Calculated properties

Formula; Space group; System; Functional; Remark; Result
diffusion of the F interstitial or interstitialcy along the Σ3 (111)[1-10] symmetric tilt grain boundary in rock-salt TiN; -; -; RPBE; not checked against measurements; "migration activation energy E_a,m parallel to [1-10] 2.03 eV; migration activation energy E_a,m parallel to [11-2] 2.03 eV; excess migration barrier over bulk for the easiest direction 1.09 eV; migration barrier in the easiest direction minus the bulk's, plus the segregation energy -0.80 eV"
B2 Hf1; #191; magnesium diffusing interstitially; optB86b-vdW on r2SCAN geometries; not checked against measurements; "activation energy for migration within the (001) plane 2.47 eV; barrier to long-range 3D migration 3.08 eV; ΔE (true interstitial − most stable form, on a host atom's site) 1.97 eV; activation energy for migration as a true interstitial, with no stop on a host atom's site 0.50 eV"
NbC; Fm-3m; Be migration by the vacancy mechanism, on C's site, paired with a vacancy of C; PBEsol on r2SCAN geometries; "not checked against measurements; the ideal crystal is unstable in this method; sensitive to the numerical settings; activation energies built on it missed their lab check"; "barrier to long-range 3D migration 2.36 eV; highest saddle-point energy for solute jumps, relative to the most stable solute–vacancy pair 2.13 eV"
C1 W1; #187; vacancy-mediated zirconium diffusion, on W's site, paired with a vacancy of W; RPBE on r2SCAN geometries; "not checked against measurements; activation energies built on it missed their lab check"; "activation energy for migration within the (001) plane 3.79 eV; upper limit on the migration energy for diffusion in all three dimensions 3.79 eV; highest saddle-point energy for solute jumps, relative to the most stable solute–vacancy pair 1.92 eV"
diffusion of the pair of substitutional Mo and a vacancy on Ni sites in bulk CsCl-type NiAl; -; -; PBEsol; not checked against measurements; E_m 2.61 eV
Al1 C1 Ti2; #194; vacancy-mediated platinum diffusion, on Al's site, paired with a vacancy of Al; PBEsol on r2SCAN geometries; "not checked against measurements; activation energies built on it missed their lab check"; "activation energy for migration within the (001) plane 0.92 eV; highest saddle-point energy for solute jumps, relative to the most stable solute–vacancy pair 0.29 eV"
N1 Ta2; #162; iridium diffusing interstitially; r2SCAN; "not checked against measurements; a lower, disordered structure isn't counted"; "activation energy for migration within the (001) plane 1.20 eV; barrier to long-range 3D migration 1.98 eV; solution energy at the highest saddle point, relative to bulk Ir 7.66 eV"
Ir1 Si1; #62; antimony diffusing interstitially, axes b < a < c; PBEsol on r2SCAN geometries; not checked against measurements; "energy barrier for migration parallel to [010] 2.71 eV; barrier to long-range 3D migration 3.00 eV; solution energy at the highest saddle point, relative to bulk Sb 5.81 eV"
MoP; P-6m2; Li migration by the interstitial mechanism; RPBE on r2SCAN geometries; not checked against measurements; "energy barrier for migration parallel to [001] 2.08 eV; upper limit on the migration energy for diffusion in all three dimensions 3.08 eV; solution energy at the highest saddle point, relative to bulk Li 3.96 eV"
Ir1 O2; #136; vacancy-mediated bismuth diffusion, on Ir's site, paired with a vacancy of Ir; r2SCAN; "not checked against measurements; activation energies built on it missed their lab check"; "energy barrier for migration parallel to [001] 5.09 eV; upper limit on the migration energy for diffusion in all three dimensions 5.18 eV; highest saddle-point energy for solute jumps, relative to the most stable solute–vacancy pair 3.14 eV"
boundary diffusion of the substitutional-W/Rh-site-vacancy pair along the Σ3 (112) symmetric tilt boundary with [1-10] tilt axis in CsCl-type RhAl; -; -; RPBE; "not checked against measurements; a path might leave an antisite behind"; "migration activation energy E_a,m parallel to [11-1] 3.57 eV; excess migration barrier over bulk for the easiest direction -0.21 eV; migration barrier in the easiest direction minus the bulk's, plus the segregation energy -0.87 eV"
diffusion of the pair of substitutional B and a vacancy on Si sites in bulk C11b MoSi2; -; -; PBEsol; not checked against measurements; E_m 0.61 eV
diffusion of the pair of substitutional Sb and a vacancy on Si sites in bulk MnP-type NiSi; -; -; r2SCAN; not checked against measurements; E_m 1.48 eV
Si2 Zr1; #63; iridium diffusing interstitially, axes c < a < b; optB86b-vdW on r2SCAN geometries; not checked against measurements; "energy barrier for migration parallel to [100] 3.17 eV; upper bound on E_m for in-plane migration in (010) 3.23 eV; upper limit on the migration energy for diffusion in all three dimensions 5.78 eV; solution energy at the highest saddle point, relative to bulk Ir 2.35 eV"
Ru1 Si1; #221; vacancy-mediated cobalt diffusion, on Ru's site, paired with a vacancy of Ru; RPBE on r2SCAN geometries; "not checked against measurements; an upper bound; activation energies built on it missed their lab check"; "barrier to long-range 3D migration 3.46 eV; highest saddle-point energy for solute jumps, relative to the most stable solute–vacancy pair 2.68 eV"
C1 Zr1; #225; vacancy-mediated indium diffusion, on Zr's site, paired with a vacancy of Zr; optB86b-vdW on r2SCAN geometries; "not checked against measurements; a lower path may be missing; activation energies built on it missed their lab check"; "barrier to long-range 3D migration 5.28 eV; highest saddle-point energy for solute jumps, relative to the most stable solute–vacancy pair 4.81 eV"
N3 Ta4; #139; rhodium diffusing interstitially, vacancy-ordered rock-salt structure; PBEsol on r2SCAN geometries; not checked against measurements; "activation energy for migration within the (001) plane 3.33 eV; upper limit on the migration energy for diffusion in all three dimensions 4.40 eV; solution energy at the highest saddle point, relative to bulk Rh 7.87 eV"
TiSi2; Cmcm; Ir migration by the vacancy mechanism, on Si's site, paired with a vacancy of Si, axes a < c < b; RPBE on r2SCAN geometries; "not checked against measurements; activation energies built on it missed their lab check"; "activation energy for migration within the (010) plane 1.24 eV; upper limit on the migration energy for diffusion in all three dimensions 2.41 eV; highest saddle-point energy for solute jumps, relative to the most stable solute–vacancy pair 1.24 eV"
Al3 Ni2; #164; vacancy-mediated calcium diffusion, on Al's site, paired with a vacancy of Al; optB86b-vdW on r2SCAN geometries; "not checked against measurements; activation energies built on it missed their lab check"; "activation energy for migration within the (001) plane 2.56 eV; upper limit on the migration energy for diffusion in all three dimensions 2.88 eV; highest saddle-point energy for solute jumps, relative to the most stable solute–vacancy pair 2.56 eV"
W; Im-3m; Ni migration by the vacancy mechanism, path: the lowest for long-range travel, on W's site, paired with a vacancy of W; r2SCAN; -; migration energy 1.77 eV
C2 Si1 Ti3; #194; vanadium diffusing interstitially; RPBE on r2SCAN geometries; not checked against measurements; "activation energy for migration within the (001) plane 0.88 eV; solution energy at the highest saddle point, relative to bulk V 2.84 eV"
N1 Ta1; #189; vacancy-mediated potassium diffusion, on Ta's site, paired with a vacancy of Ta; optB86b-vdW on r2SCAN geometries; "not checked against measurements; activation energies built on it missed their lab check"; "activation energy for migration within the (001) plane 5.23 eV; upper limit on the migration energy for diffusion in all three dimensions 6.54 eV; highest saddle-point energy for solute jumps, relative to the most stable solute–vacancy pair 1.86 eV"
diffusion of the interstitial O in bulk CoSi2; -; -; rev-vdW-DF2; the same calculation in r2SCAN missed its lab check; E_m 0.88 eV
θ-Al2O3; -; calcium diffusing interstitially, path: the lowest for long-range travel along one line, charge +2; HSE06; not checked against measurements; "migration energy 0.84 eV; volume of migration, defined as +∂E_m/∂p 3.3 Å³; slope of migration energy vs. tensile biaxial strain in the (001) plane -177 meV/%; dE_m/dε (uniaxial stress ∥ [100], tensile ε > 0) -138 meV/%"
Al1 N1 Ti2; #194; vacancy-mediated chromium diffusion, on Al's site, paired with a vacancy of Al; PBEsol on r2SCAN geometries; "not checked against measurements; activation energies built on it missed their lab check"; "activation energy for migration within the (001) plane 0.86 eV; highest saddle-point energy for solute jumps, relative to the most stable solute–vacancy pair 0.75 eV"
zinc-blende ZnS; F-43m; Cu migration by the vacancy mechanism, path: the lowest for long-range travel, on Zn's site, paired with a vacancy of Zn, charge -3; r2SCAN; "the pair may not be bound; not checked against measurements"; "migration energy 1.19 eV; volume of migration, defined as +∂E_m/∂p -1.1 Å³; dE_m/dε for in-plane biaxial strain, (001) plane (ε > 0 in tension, min. over orientations) -32 meV/%; biaxial strain sensitivity of the activation energy for migration, (001) plane, tension positive, signed maximum over orientations 78 meV/%; lower limit over orientations of the slope of hopping barrier versus tensile strain, uniaxial loading along [110] -17 meV/%; maximum strain derivative of the migration barrier over orientations, uniaxial stress along [110] (tensile strain positive) 54 meV/%"
Au; #225; vacancy-assisted diffusion of substitutional zinc on gold sites, path: the lowest for long-range travel; RPBE; -; migration energy 0.38 eV
Ni1 Si2; #225; vacancy-mediated ruthenium diffusion, on Ni's site, paired with a vacancy of Ni; PBEsol on r2SCAN geometries; "not checked against measurements; an upper bound; activation energies built on it missed their lab check"; "barrier to long-range 3D migration 4.00 eV; highest saddle-point energy for solute jumps, relative to the most stable solute–vacancy pair 4.00 eV"
VN; P-6m2; Bi migration by the vacancy mechanism, on N's site, paired with a vacancy of N; r2SCAN; "not checked against measurements; a structure wasn't relaxed in its final electronic state; an upper bound; activation energies built on it missed their lab check"; "barrier to long-range 3D migration 4.32 eV; highest saddle-point energy for solute jumps, relative to the most stable solute–vacancy pair 1.33 eV"
Zr; #194; vacancy-mediated beryllium diffusion, on Zr's site, paired with a vacancy of Zr; PBEsol on r2SCAN geometries; not checked against measurements; "activation energy for migration within the (001) plane 1.00 eV; upper limit on the migration energy for diffusion in all three dimensions 1.04 eV; highest saddle-point energy for solute jumps, relative to the most stable solute–vacancy pair 1.00 eV; vacancy–solute binding energy, positive for attraction 0.01 eV"
Hf; #194; rhodium diffusing interstitially; PBEsol on r2SCAN geometries; "not checked against measurements; activation energies built on it missed their lab check"; "energy barrier for migration parallel to [010] 0.14 eV; activation energy for migration within the (001) plane 0.16 eV; barrier to long-range 3D migration 0.15 eV"
N1 Nb1; #187; osmium diffusing interstitially; optB86b-vdW on r2SCAN geometries; not checked against measurements; "activation energy for migration within the (001) plane 1.28 eV; barrier to long-range 3D migration 2.48 eV; solution energy at the highest saddle point, relative to bulk Os 13.03 eV"